Computed values

We ran r2SCAN on a Ga atom (neighbours O at 1.84, 1.86 and 1.91 Å; H at 1.61 Å; nearest metal Ga at 2.86 Å; 1.55 Å from the defect) at an O vacancy holding one H (charge 0; as H on metal; the missing O was bonded to 2 Ga and 1 Zn; nearest metals Ga at 1.6 Å, Ga at 2.0 Å, Zn at 2.2 Å, Ga at 3.3 Å and Ga at 3.5 Å) in amorphous GaZnO_x (Ga/Zn = 1/1) (remark: not checked against measurements; a learned potential made the glass; it may ionize in a larger cell; this method's Ga and In couplings were 30 to 70% too small in two measured radicals; the isotropic part lacks core polarization; this form is never the stable one in HSE06) and found that its ⁶⁹Ga Fermi-contact hyperfine constant is -106 MHz, its ⁶⁹Ga hyperfine tensor eigenvalue closest to zero is -92.0 MHz, its ⁶⁹Ga hyperfine coupling A_yy (intermediate-magnitude principal value) is -110 MHz and its ⁶⁹Ga hyperfine principal value (largest in magnitude) is -115 MHz.
We ran LAK on r2SCAN geometries on a Ga atom (neighbours O at 1.88, 1.89, 1.94, 1.95 and 1.99 Å; nearest metal Ga at 2.90 Å; 2.34 Å from the defect) at interstitial H (charge 0; as H on metal; nearest metals Ga at 1.8 Å, Ga at 2.3 Å, Ga at 2.7 Å, Ga at 3.0 Å and Ga at 3.0 Å) in Ga₂O₃ in the amorphous phase (remark: a learned potential made the glass; the isotropic part lacks core polarization; this form is never the stable one in HSE06) and found that its ⁶⁹Ga Fermi-contact hyperfine constant is -34.9 MHz, its ⁶⁹Ga hyperfine tensor eigenvalue closest to zero is -29.4 MHz, its ⁶⁹Ga hyperfine coupling A_yy (intermediate-magnitude principal value) is -37.4 MHz and its ⁶⁹Ga hyperfine principal value (largest in magnitude) is -38.0 MHz.
We ran LAK on r2SCAN geometries on a Ga atom (neighbours O at 1.83, 1.83, 1.85 and 1.91 Å; nearest metal Ga at 2.96 Å; 3.72 Å from the defect) at an O vacancy (charge +1; the missing O was bonded to 2 Ga and 1 Zn; nearest metals Ga at 1.6 Å, Ga at 1.7 Å, Zn at 2.2 Å, Ga at 2.9 Å and Ga at 3.2 Å) in amorphous GaZnO_x (Ga/Zn = 5/1) (remark: not checked against measurements; a learned potential made the glass; the isotropic part lacks core polarization; this form is never the stable one in HSE06) and found that its ⁶⁹Ga Fermi-contact hyperfine constant is 117 MHz, its ⁶⁹Ga hyperfine tensor eigenvalue closest to zero is 113 MHz, its ⁶⁹Ga hyperfine coupling A_yy (intermediate-magnitude principal value) is 113 MHz and its ⁶⁹Ga hyperfine principal value (largest in magnitude) is 124 MHz.
When a Ga atom (neighbours O at 1.82, 1.86, 1.87 and 1.87 Å; nearest metal Ga at 2.85 Å; 4.71 Å from the defect) at an O vacancy (charge +1; the missing O was bonded to 1 In, 1 Ga and 1 Zn; nearest metals Zn at 1.9 Å, In at 2.1 Å, Ga at 2.1 Å, Ga at 3.1 Å and Zn at 3.7 Å) in low-density non-crystalline InGaZnO₄ (mass density 4.75 g/cm³) is calculated with LAK on r2SCAN geometries (remark: not checked against measurements; a learned potential made the glass; the isotropic part lacks core polarization; this form is never the stable one in HSE06), the ⁶⁹Ga Fermi-contact hyperfine constant is 45.2 MHz, the ⁶⁹Ga hyperfine tensor eigenvalue closest to zero is 41.5 MHz, the ⁶⁹Ga hyperfine coupling A_yy (intermediate-magnitude principal value) is 41.8 MHz and the ⁶⁹Ga hyperfine principal value (largest in magnitude) is 52.2 MHz.
When a Ga atom (neighbours O at 1.80, 1.82 and 1.86 Å; nearest metal Zn at 2.97 Å; 1.78 Å from the defect) at an O vacancy (charge +1; the missing O was bonded to 2 Ga and 1 Zn; nearest metals Ga at 1.7 Å, Ga at 1.8 Å, Zn at 2.2 Å, Zn at 3.0 Å and Ga at 3.0 Å) in amorphous GaZnO_x (Ga/Zn = 2/1) is calculated with LAK on r2SCAN geometries (remark: not checked against measurements; a learned potential made the glass; the isotropic part lacks core polarization; this form is never the stable one in HSE06), the ⁶⁹Ga Fermi-contact hyperfine constant is 373 MHz, the ⁶⁹Ga hyperfine tensor eigenvalue closest to zero is 344 MHz, the ⁶⁹Ga hyperfine coupling A_yy (intermediate-magnitude principal value) is 348 MHz and the ⁶⁹Ga hyperfine principal value (largest in magnitude) is 426 MHz.
We ran LAK on r2SCAN geometries on a Ga atom (neighbours O at 1.82, 1.84, 1.86 and 1.89 Å; nearest metal Ga at 3.07 Å; 4.44 Å from the defect) at an O vacancy (charge +1; the missing O was bonded to 1 In and 2 Ga; nearest metals Ga at 1.7 Å, In at 1.8 Å, Ga at 2.8 Å, Zn at 3.3 Å and Ga at 3.4 Å) in amorphous oxide with a metal composition of In:Ga:Zn = 1:2:1 (remark: not checked against measurements; a learned potential made the glass; the isotropic part lacks core polarization; this form is never the stable one in HSE06) and found that its ⁶⁹Ga Fermi-contact hyperfine constant is 37.5 MHz, its ⁶⁹Ga hyperfine tensor eigenvalue closest to zero is 35.5 MHz, its ⁶⁹Ga hyperfine coupling A_yy (intermediate-magnitude principal value) is 35.9 MHz and its ⁶⁹Ga hyperfine principal value (largest in magnitude) is 41.0 MHz.
We ran r2SCAN on a Ga atom (neighbours O at 1.88, 1.90, 1.97, 1.98 and 2.04 Å; nearest metal Ga at 2.89 Å; 2.86 Å from the defect) at interstitial H (charge 0; as H on metal; nearest metals Ga at 2.2 Å, Ga at 2.9 Å, In at 3.1 Å, Ga at 3.3 Å and Ga at 3.3 Å) in amorphous InGaO_x (In/Ga = 1/5) (remark: a learned potential made the glass; the structure isn't a minimum in HSE06; this method's Ga and In couplings were 30 to 70% too small in two measured radicals; the isotropic part lacks core polarization; this form is never the stable one in HSE06) and found that its ⁶⁹Ga Fermi-contact hyperfine constant is -12.2 MHz, its ⁶⁹Ga hyperfine tensor eigenvalue closest to zero is -11.6 MHz, its ⁶⁹Ga hyperfine coupling A_yy (intermediate-magnitude principal value) is -12.5 MHz and its ⁶⁹Ga hyperfine principal value (largest in magnitude) is -12.7 MHz.
When a Ga atom (neighbours O at 1.86, 1.89, 2.01 and 2.07 Å; nearest metal Zn at 2.84 Å; 1.97 Å from the defect) with the most spin in its sphere at an O vacancy (charge +1; the missing O was bonded to 1 Ga and 3 Zn; nearest metals Ga at 2.0 Å, Zn at 2.1 Å, Zn at 2.3 Å, Zn at 2.4 Å and Zn at 3.5 Å) in amorphous Ga-Zn oxide (Ga:Zn = 1:2) is calculated with HSE06 on r2SCAN geometries (remark: not checked against measurements; a learned potential made the glass; this method's Ga and In couplings were 30 to 70% too small in two measured radicals; the isotropic part lacks core polarization; this form is never the stable one in HSE06), the ⁶⁹Ga Fermi-contact hyperfine constant is 1554 MHz, the ⁶⁹Ga hyperfine tensor eigenvalue closest to zero is 1508 MHz, the ⁶⁹Ga hyperfine coupling A_yy (intermediate-magnitude principal value) is 1510 MHz and the ⁶⁹Ga hyperfine principal value (largest in magnitude) is 1644 MHz.
When a Ga atom (neighbours O at 1.81, 1.85 and 1.85 Å; nearest metal In at 2.83 Å; 2.79 Å from the defect) with the most spin in its sphere at an O vacancy holding one H (charge 0; as H on metal; the missing O was bonded to 2 Ga and 1 Zn; nearest metals Ga at 1.7 Å, Zn at 2.0 Å, Ga at 2.8 Å, Ga at 3.3 Å and Ga at 3.3 Å) in amorphous oxide with a metal composition of In:Ga:Zn = 1:3:2 is calculated with r2SCAN (remark: not checked against measurements; a learned potential made the glass; it may ionize in a larger cell; this method's Ga and In couplings were 30 to 70% too small in two measured radicals; the isotropic part lacks core polarization; this form is never the stable one in HSE06), the ⁶⁹Ga Fermi-contact hyperfine constant is 1873 MHz, the ⁶⁹Ga hyperfine tensor eigenvalue closest to zero is 1810 MHz, the ⁶⁹Ga hyperfine coupling A_yy (intermediate-magnitude principal value) is 1813 MHz and the ⁶⁹Ga hyperfine principal value (largest in magnitude) is 1995 MHz.
When a Ga atom (neighbours O at 1.91, 1.92, 1.94, 1.99, 2.11 and 2.26 Å; nearest metal Ga at 3.08 Å; 4.85 Å from the defect) at an O vacancy (charge +1; the missing O was bonded to 1 In, 2 Ga and 1 Zn; nearest metals Ga at 1.7 Å, Zn at 2.0 Å, Ga at 2.3 Å, In at 2.4 Å and Ga at 3.5 Å) in amorphous In-Ga-Zn oxide (In:Ga:Zn = 1:4:1) is calculated with r2SCAN (remark: not checked against measurements; a learned potential made the glass; this method's Ga and In couplings were 30 to 70% too small in two measured radicals; the isotropic part lacks core polarization; this form is never the stable one in HSE06), the ⁶⁹Ga Fermi-contact hyperfine constant is 41.5 MHz, the ⁶⁹Ga hyperfine tensor eigenvalue closest to zero is 40.0 MHz, the ⁶⁹Ga hyperfine coupling A_yy (intermediate-magnitude principal value) is 40.3 MHz and the ⁶⁹Ga hyperfine principal value (largest in magnitude) is 44.4 MHz.